DFT results

In experiments on PdNiF6 (LiSbF6 type, R-3), the saturation moment per atom is 0.177 μB (4.2 K, magnetization vs 1/H). LDA+U predicts that PdNiF6 (space group R-3) (spins up-up-down-down) has a total magnetic moment per atom of 0.00 Bohr magnetons per atom.
DFT-HSE06 predicts that the potassium palladium mercury chloride K2PdHg2Cl8 (space group C2/m) (+3% isotropic strain within the (100) plane) has a calculated lowest direct band-gap energy E_dir of 3.542 eV, a ΔE vs. the undeformed cell of 1.880 meV per atom and an average in-plane stress (tensile positive) of 0.354 GPa.
HISS gives ε-Ag3Sn (space group Pmmn) (-1% biaxial strain in the (100) plane) a near-Fermi-level density of states (DOS, window half-width ≈ 0.2 eV) of 0.199 states/eV per atom.
GW (G0W0 from r²SCAN) gives InGaAlN3 (space group Pmm2) (Pmm2 order with 20% unlike pairs) a calculated electronic band gap of 1.84 eV.
PBEsol+DMFT gives NiPdSn8 (space group C222) a maximum dynamically screened moment of a d shell in the paramagnetic state of 0.045 μ_B, a maximum instantaneous local moment of a d shell of 0.959 μ_B and a quasiparticle mass enhancement of 1.041.
EAM (force field) gives CoCuAl (space group F-43m) (remark: without LO-TO splitting) a highest-frequency Γ mode without LO–TO splitting of 265 cm^-1.
EV93 predicts that Ni3AuIn2 (space group P6/mmm) has a near-Fermi-level density of states (DOS, window half-width ≈ 0.2 eV) of 0.772 states/eV per atom.
DFT-HSE06 gives KScTe2 (space group P63/mmc) a calculated lowest direct band-gap energy E_dir of 2.280 eV and a hole effective mass (harmonic mean over directions) of 0.343 m_0.
BEEF-vdW gives BaSiSb2O8 (space group C2/m) (in the BaSiP2O8 lattice) an effective mass of electrons of 0.43 m_0.
GAM gives the cadmium mercury oxide Cd2HgO3 (space group Imm2) a VRH shear modulus G of 18.89 GPa, a Young's modulus E in the Hill approximation of 52.51 GPa, a Poisson's ratio (Hill) of 0.390, a longitudinal acoustic velocity (polycrystalline average) of 3.821 km/s, a transverse wave speed c_T in a polycrystalline solid of 1.621 km/s and a Debye temperature from elastic constants of 207.3 K.
DFT-r2SCAN predicts that ytterbium(II) iodide (space group Pnnm) (shear strain of +3.6% between the [001] and [100] directions) (remark: doubtful: two programs disagree under PBEsol; 4f levels left out) has a calculated electronic band gap of 4.07 eV.
DFT-r2SCAN predicts that the zinc manganese germanide ZnMnGe (space group P4/nmm) (in the MgMnGe lattice) has a calculated electronic band gap of 0.00 eV.
rev-vdW-DF2 gives N2Te3O (space group Cc) a near-Fermi-level density of states (DOS, window half-width ≈ 0.4 eV) of 0.200 states/eV per atom.
DFT-r2SCAN gives the indium copper selenide InCu3Se2 (space group C2/m) (remark: doubtful: the gap is so narrow that the bands may be inverted) an effective mass of electrons of 0.36 m_0.
DFT-r2SCAN predicts that NiPd3Au3Al intermetallic (space group Ama2) has a relative energy E_rel (reference: C2/c ordering) of -19.18 meV per atom.
DFT-PBEsol gives Ni2AuBi intermetallic (space group F-43m) a mean atomic volume of 16.2 Å³/atom.